DFT results

TaNb2C2 (tantalum niobium carbide) (space group C2/c), (11-1) surface plane by DFT (r2SCAN) => WF 3.60 eV
Pa2Co6C (protactinium cobalt carbide) (space group Fm-3m) by revTPSS => theoretical density 12.42 g/cm³, DOS at the Fermi level 0.29 per eV per atom
Zn3BeS4 (zinc beryllium sulfide) (space group I-42m), bands: hse06, direction: fastest, kelvin: 300, field: 100, length: 50 by ensemble Monte Carlo (on r2SCAN's valleys corrected by HSE06) => electron peak velocity v_peak 1.61 10⁷ cm/s, field required for 90% of maximum electron velocity 66 kV/cm, electron velocity roll-off from the peak field E_p to 2E_p 18 %, electron drift velocity v_d at E = 100 kV/cm 1.61 10⁷ cm/s, electron ⟨E⟩ at 100 kV/cm 0.250 eV, average electron velocity over the first 50 nm at 100 kV/cm 1.71 10⁷ cm/s
Li2BaMnV2O8 (space group P-3) by r2SCAN+U => theoretical density 4.15 g/cm³, E_hull (compound itself excluded from the hull) -2 meV atom⁻¹